Formula; Symmetry; Case; Method; Calculated band gap [eV]
tetragonal HfZrCN; P4/mmm; at 4.5 GPa; r²SCAN; 0.0